{"formula": "beta-GeS2", "sg": "P21/c", "case": "no spin", "xc": "r2SCAN+rVV10", "computed band gap [eV]": 2.72, "experiment": "GeS2 (amorphous): optical gap = 3.07 eV (298 K, Tauc gap)"}
{"formula": "As3S6Sc", "sg": "R-3m", "xc": "r2SCAN+rVV10", "volume [Å³ per atom]": 19.4}
{"formula": "Fe3MoO6 (iron molybdenum oxide)", "sg": "P-1", "xc": "r2SCAN+U", "net moment per magnetic atom with spins free to turn [μB]": 0.00}
{"formula": "GeInO6Sb", "sg": "P312", "xc": "r²SCAN", "shear modulus [GPa]": 89, "Young's modulus [GPa]": 230}
{"formula": "Mn2W2O9 (manganese tungsten oxide)", "sg": "Pmmn", "xc": "HSE", "computed band gap [eV]": 1.90}
{"formula": "WIr3Si4", "sg": "P21/m", "xc": "r²SCAN", "density [g/cm³]": 12.80, "energy above competing phases [meV/atom]": 39, "cohesive energy [eV/atom]": 6.58, "states at Fermi level [per eV per atom]": 0.36}
{"formula": "TaVS6 (tantalum vanadium sulfide)", "sg": "P-1", "case": "(021)-oriented surface", "xc": "r²SCAN", "remark": "perhaps lowered by a distortion", "surface energy [J/m²]": 0.08}
{"formula": "Ni3P3S5Sc7", "sg": "Pmm2", "xc": "r²SCAN", "density [g/cm³]": 3.96, "energy above competing phases [meV/atom]": 30, "cohesive energy [eV/atom]": 5.43, "states at Fermi level [per eV per atom]": 0.38}